According to HSE06 on r2SCAN geometries, an O atom (bonded to 3 Ga; 2.93 Å from the defect) at an O vacancy (charge +2; the missing O was bonded to 1 Ga and 2 Zn; nearest metals Zn at 2.2 Å, Zn at 2.4 Å, Ga at 2.5 Å, Ga at 2.7 Å and Ga at 2.7 Å) in a-InGaZnO$_4$ cooled at a rate of 270 × 10¹² K/s (remark: such values missed their lab check; a learned potential made the glass; includes a lasting rearrangement of the glass) has a quadrupole coupling C_Q of ¹⁷O of 6.68 MHz.